We ran r2SCAN on HSE06 geometries on the Co_Zr defect in monoclinic ZrO2 (P21/c) (charge -1, spin 2, about C1 symmetry, nucleus: Co with 5 O at 1.89 to 2.30 Å, part of the defect and with the most spin) (remark: not checked against measurements) and found that its quadrupolar coupling constant C_Q of ⁵⁹Co is 156 MHz.